DFT results

KIrS2 (P-3m1), (11-20) surface, 7.3 Å film by optB88-vdW => ionization energy 3.67 eV
Ba5InAl5 (P-6m2), Ga substituting for Al (4-fold site), 1 in 15 by r2SCAN+D3(BJ)-ATM (remark: doubtful: the cells may differ in a second way, such as a distortion that only some of them made, so their differences needn't come from the stated change) => density of states within about 0.4 eV of the Fermi level 0.577 states/eV per atom
GaRbPH (P3m1, No. 156), Cs-for-Rb substitution (Cs_Rb), substituted fraction x = 1/9 by AM05 => calculated widest gap near the Fermi level 1.536 eV, calculated gap between filled and empty levels 1.536 eV
Li₃Cs₂I₅ (C2/m, No. 12), Te-for-I substitution (Te_I) (3-fold site), dopant: Te, 10% by DFT (r2SCAN) => calculated widest gap near the Fermi level 3.114 eV, calculated gap between filled and empty levels 0.953 eV
GaO (Imm2), (110) surface, 11.5 Å film by PET-OMAD-S (machine-learned potential) => surface energy 1.76 J/m2
GaBi₃O₆ (P2₁/c, No. 14), F-for-O substitution (F_O) (site 2 of 3), substituted fraction x = 1/24 by DFT (LDA) (remark: doubtful: it includes the strain energy of another functional's geometry) => substitution energy -0.67 eV
Mg3WPt12 (P4/mmm) by DFT (LDA) => density of states within about 0.4 eV of the Fermi level 0.701 states/eV per atom
Zn₃MgSeTe₃ (Cm, No. 8), neutral Mg on the Zn site (Mg_Zn) (next to 1 Se and 3 Te), 32-atom supercell by hybrid DFT (HSE06) => calculated widest gap near the Fermi level 1.983 eV, calculated gap between filled and empty levels 1.983 eV
Nb5Mo4Al (P4/mmm) by PET-OMat-S (machine-learned potential) => lowest optical phonon at the zone centre (negative if imaginary) 48.10 cm⁻¹
RhTeS₂ (112̄0) surface (R3̄m, No. 166), t_film = 3.5 Å by DFT-PBEsol => work function 5.07 eV
ThPdPb (F-43m), neutral Th vacancy, 24-atom cell, from the pure elements by optB88-vdW (remark: doubtful) => formation energy 4.21 eV
Y3VPd12 (P4/mmm), neutral B interstitial, 32-atom cell by DFT (r2SCAN) => density of states within about 0.4 eV of the Fermi level 0.350 states/eV per atom, spin polarisation near the Fermi level 30.07 %, net spin moment of the cell 2.735 μB, largest spin moment on one atom 1.698 μB
Mo₄Zr₄CN₇ (Pm, No. 6), neutral N vacancy (V_N) (site 1 of 7), 32-atom supercell by DFT (r2SCAN) => mean outward shift of the defect site's first shell of neighbours 0.070 Å, largest shift of a host atom 0.206 Å
Ag₂SiSeTe₂ (010) surface (Cmc2₁, No. 36), t_film = 7.4 Å by hybrid DFT (HSE06) => calculated band gap 1.89 eV
AgSnSb (F-43m), (110) surface, 7.1 Å film by DFT (LDA) (remark: doubtful: it includes the strain energy of another functional's geometry) => surface energy 0.62 J/m2
SrCuMnTe3 (P21/m), (010) surface, 6.2 Å film by DFT-PBEsol => work function 3.83 eV